First-principles data

When CaRu2P2 (calcium ruthenium phosphide) (No. 139) is calculated with DFT-LDA, the repulsive spin-fluctuation interaction strength μs is 0.04.

We ran DFT-LDA on InPb3 (Pm-3m) and found that its repulsive spin-fluctuation interaction strength μs is 0.06.

When ScTc2 (Fd-3m) is calculated with DFT-LDA, the repulsive spin-fluctuation interaction strength μs is 0.17.